In2Al5AsSb4P2 (#8), -0.5% [100] uniaxial strain by DFT-PBEsol => mean atomic volume 26.7 Å3/atom